Computed values

At the transition-state theory on optB88-vdW//r2SCAN+rVV10 level, HfCl4 adsorbed on a full inhibitor layer of isopropanol (bound by iPrOH → C3H7O* + ½ H2; 4.0 per nm²) on bare tungsten(110) (surface cell area 1.48 nm², p = 10 Pa) (remark: not checked against measurements; it binds more strongly between the inhibitors; rates may be too high at low temperature; with estimated vibrations) shows a log10 θeq of the intact molecule at 250 °C, neglecting reactions of -8.7.
According to ωB97M-V//ωB97X-D3(BJ), the product complex of the gas-phase abstraction IrF6 + CH3 → IrF5 + CH3F (triplet) (remark: not checked against measurements; strong spin-orbit coupling is left out) has a H − H(separated reactants) at 298 K of -278.3 kJ mol⁻¹.
According to r2SCAN+rVV10, imidazole adsorbed on Si0.5Ge0.5(100)-(2×1), with one H on each dimer atom (coverage 0.82 × 10¹⁴ cm⁻², molecular state) (remark: one random arrangement of the alloy) has a deformation energy of the substrate of 0.01 eV, an E(adsorbate in adsorbed geometry) − E(relaxed free adsorbate) of 0.00 eV, an adsorbate-surface interaction energy relative to the deformed fragments of -0.34 eV and an Ec^nl contribution to E_ads of -0.20 eV.
At the ωB97M-V//PBE0-D3(BJ) level, the gas-phase reaction RhCl(CO)2 → Rh(CO)2 + Cl (remark: not checked against measurements) shows an enthalpy of reaction at 298 K of 359.8 kJ mol⁻¹.
According to LAK on r2SCAN geometries, an O atom (bonded to 1 In and 2 Zn; 2.24 Å from the defect) at interstitial H (charge -1; as a hydroxyl; nearest metals Ga at 2.3 Å, Zn at 2.4 Å, In at 2.6 Å, Zn at 2.9 Å and In at 3.0 Å) in amorphous InGaZnO4 with a low mass density of 4.75 g cm⁻³ (remark: such values missed their lab check; a learned potential made the glass; metals trap two of the electrons, and in HSE06 such forms are almost never as stable as charge +1) has a NQCC C_Q for ¹⁷O of 4.22 MHz.
At the r2SCAN level, interstitial H in amorphous In-Ga-Zn oxide (In:Ga:Zn = 2:1:2) (161-atom sample no. 3) (remark: a learned potential made the glass; not checked against measurements) shows a ⟨E⟩ over all O sites minus E of the most stable configuration found, charge state +1 of 0.75 eV and a σE over all O sites, q = +1 of 0.38 eV.
At the scalar-relativistic CCSD(T) level, a pair of neutral F and Se atoms in vacuum (zero of energy at infinitely separated atoms, lowest electronic state obtained) (remark: not checked against measurements) shows an interaction energy at a separation of 0.45 Å of 847.5 eV, an interaction energy at a separation of 0.5 Å of 623.8 eV, an interaction energy at a separation of 0.6 Å of 360.9 eV, an interaction energy at a separation of 0.7 Å of 216.4 eV, an interaction energy at a separation of 0.8 Å of 126.0 eV and an interaction energy at a separation of 0.9 Å of 71.14 eV.
At the scalar-relativistic MP2 level, a pair of neutral Be and F atoms in vacuum (zero of energy at infinitely separated atoms, lowest electronic state obtained) (remark: not checked against measurements) shows an interaction energy at a separation of 0.25 Å of 568.6 eV, an interaction energy at a separation of 0.3 Å of 381.7 eV, an interaction energy at a separation of 0.35 Å of 270.7 eV, an interaction energy at a separation of 0.4 Å of 201.7 eV, an interaction energy at a separation of 0.45 Å of 156.8 eV and an interaction energy at a separation of 0.5 Å of 122.4 eV.
At the r2SCAN+rVV10 level, wurtzite AlN with Gd on 33.3% of the cation sites ((0001) film at -2% biaxial strain, one quasi-random Al32Gd16N48 cell) (remark: this method missed its lab check) shows a thickness-extensional coupling factor squared, k_t² of 5.4 %.
At the transition-state theory on optB88-vdW//r2SCAN+rVV10 level, the reaction O-H* + Ru(chd)(CO)3 → O-Ru(CO)3(chd·H)* (Ru(chd)(CO)3 = tricarbonyl(1,3-cyclohexadiene)ruthenium) at a full inhibitor layer of (dimethylamino)trimethylsilane (bound by SiMe3(NMe2) + H* → SiC3H9* + C2H7N; 2.8 per nm²), less one molecule per cell, on amorphous SiO2 with 4.1 OH per nm² (1.45 nm² cell, gas at 10 Pa) (remark: not checked against measurements; one patch of a glass that a learned potential made; the slab has a lower form; with estimated vibrations) shows a log10 of the first-order rate constant for reaction of the adsorbed species, in s⁻¹, at 250 °C of -5.4.
At the RPBE//r2SCAN+rVV10 level, the removal of one surface atom as Cu(g) on initially bare Cu(111), after adsorbing 4.6 S per nm² (0.66 nm² cell) (remark: not checked against measurements; an upper bound) shows an E_removal (easiest site found, any ligands from the surface) of 3.47 eV.
At the harmonic transition-state theory on r2SCAN+rVV10//rev-vdW-DF2 level, *Ti(CH3) → *Ti(CH2) + *H on the N/Ti-terminated TiN(100) facet (remark: the same calculation in rev-vdW-DF2 missed its lab check on barriers; the program warned about an electronic state; the barrier may be too low, as DFT didn't follow the whole path) shows a log10 of the forward rate constant in s⁻¹ at 200 °C of 6.1, a log10 of the forward rate constant in s⁻¹ at 300 °C of 7.4, a log10 of the forward rate constant in s⁻¹ at 400 °C of 8.4 and a log10 of the site-normalized backward rate constant in s⁻¹ at unit coverages, 300 °C of 13.1.